DFT results

r2SCAN meta-GGA gives Pb4C3Ge (P-4m2) (+1.5% biaxial strain in the (001) plane) a computed band gap of 0.0 eV.
PBE0 gives ordered Si₀.₅Ge₀.₂₅Sn₀.₂₅ (Pmm2, orthorhombic) (strained +3% in shear between [100] and [001]) a computed band gap of 1.1 eV.
DFT (PBEsol) gives ScBiMn2O6 (R3) a computed band gap of 0.7 eV.
r2SCAN meta-GGA predicts that intermetallic Ba₃Al₂Pb₂ (Immm, orthorhombic) (in the unit cell of Ba₃Al₂Sn₂) has a computed band gap of 0.0 eV.
mBJ predicts that KBiHf2O6 (Amm2) has a computed band gap of 5.0 eV.
Experimentally, SiC (F-43m) has a band gap of 2.2 eV (3C, bulk). HSE03 predicts that 3C-SiC (F-43m) has a computed band gap of 2.0 eV.
DFT (PBE) gives the manganese iron silicide MnFe₂Si (R3̄m, rhombohedral) (+0.75% equibiaxial strain in (112̄0)) (remark: doubtful) a computed band gap of 0.0 eV.
DFT-LDA gives YGePI₂ (P6̄m2, hexagonal) (P = 6 GPa) a computed band gap of 0.0 eV.
GW (G0W0@LDA) predicts that MoSeTe (P6₃mc, hexagonal) (P = 2 GPa) (remark: doubtful) has a computed band gap of 0.5 eV.
DFT (PBEsol) predicts that Cu₆S₂HCl (C2, monoclinic) has a computed band gap of 0.4 eV.
DFT-LDA predicts that the lead nickel nitride Pb₂NiN₂ (I4/mmm, tetragonal) (P = 4 GPa) has a computed band gap of 0.0 eV.
RPBE+SOC gives SnGeTe2 (Cm) (+2.25% biaxial strain in the (001) plane) (remark: doubtful: the gap is so narrow that the bands may be crossed or inverted) a computed band gap of 0.1 eV.